Computed values

ωB97M-V/SMD//B3LYP-D4 gives the second intermediate in the aqueous cleavage of the Si-Si bond of SiH2(SiH3)-SiH3 (a cluster model of silicon) by HO2⁻ (keeping its O-O bond) (3 further explicit waters, etchant at 1 mol/L, associative path; at this point: with the bond broken and a new group on the center) an IAO charge on the central Si atom of 0.83 e, an intrinsic atomic orbital (IAO) charge of the departing silicon of -0.20 e and a Si–O Wiberg index for the newly created bond of 0.67.
ωB97M-V/SMD//B3LYP-D4 gives the third transition state in the aqueous cleavage of the Si-Si bond of Si(OSiH3)3-SiH3 (a cluster model of silicon under its native oxide) by F⁻ (3 further explicit waters, etchant at 1 mol/L, associative path; at this point: H transfer) an IAO charge on the central Si atom of 2.00 e and an intrinsic atomic orbital (IAO) charge of the departing silicon of 0.06 e.
ωB97M-V/SMD//B3LYP-D4 gives the third transition state in the aqueous cleavage of the Si-Ge bond of Si(SiH3)2(OH)-GeH3 (a cluster model of SiGe) by HF (3 further explicit waters, etchant at 1 mol/L, associative path; at this point: 2 H transfers) an IAO charge on the central Si atom of 1.11 e and an intrinsic atomic orbital (IAO) charge of the departing germanium of -0.13 e.
ωB97M-V/SMD//B3LYP-D4 gives the third transition state in the aqueous cleavage of the Si-Si bond of SiH2(OH)-Si(SiH3)2GeH3 (a cluster model of SiGe) by OH⁻ (3 further explicit waters, etchant at 1 mol/L, associative path; at this point: H transfer) an IAO charge on the central Si atom of 1.35 e and an intrinsic atomic orbital (IAO) charge of the departing silicon of -0.26 e.
ωB97M-V/SMD//B3LYP-D4 gives the third transition state in the aqueous cleavage of the Si-Ge bond of Si(GeH3)(OH)2-GeH3 (a cluster model of SiGe) by F⁻ with NH4⁺ (3 further explicit waters, etchant at 1 mol/L, its parts already together, associative path; at this point: H transfer) an IAO charge on the central Si atom of 1.60 e and an intrinsic atomic orbital (IAO) charge of the departing germanium of -0.14 e.
ωB97M-V/SMD//B3LYP-D4 gives the third transition state in the aqueous cleavage of the Si-Si bond of SiH(SiH3)2-SiH3 (a cluster model of silicon) by water (helped by NH3) (3 further explicit waters, etchant at 1 mol/L, associative path; at this point: H transfer) an IAO charge on the central Si atom of 0.68 e and an intrinsic atomic orbital (IAO) charge of the departing silicon of -0.04 e.
ωB97M-V/SMD//B3LYP-D4 predicts that the intermediate in the aqueous cleavage of the Si-Ge bond of SiH3-GeH3 (a cluster model of SiGe) by water (3 further explicit waters, in pure water, direct path with no adduct; at this point: with the bond broken and a new group on the center) has an IAO charge on the central Si atom of 1.03 e, an intrinsic atomic orbital (IAO) charge of the departing germanium of -0.34 e and a Si–O Wiberg index for the newly created bond of 0.73.
ωB97M-V/SMD//B3LYP-D4 predicts that the third transition state in the aqueous cleavage of the Si-Si bond of SiH2(OH)-Si(SiH3)2GeH3 (a cluster model of SiGe) by HF (3 further explicit waters, etchant at 1 mol/L, associative path; at this point: H transfer) has an IAO charge on the central Si atom of 1.45 e and an intrinsic atomic orbital (IAO) charge of the departing silicon of -0.40 e.